Computed values

Ga2S2Se (space group Imm2), biaxially strained by -1.2% in the (100) plane by DFT-PBE → lattice constant a 3.761 Å, b-axis lattice constant 11.49 Å, c 5.431 Å, ρ 3.998 g/cm³, average nearest-neighbor distance 2.357 Å, shortest bond length from Ga to its first coordination sphere 2.357 Å
Y3CF5 (space group P-62m), at 6 GPa by HSE06@PBE → calculated lowest direct band-gap energy E_dir 1.995 eV
TaWS4 (space group P-6m2), biaxially strained by +1% in the (0001) plane by PBE+D3(BJ) → calculated electronic band gap 0.00 eV
SnCdGe2P4 (space group Cm) by DFT-PBEsol → average distance from the P site to its 2 nearest neighbors 2.353 Å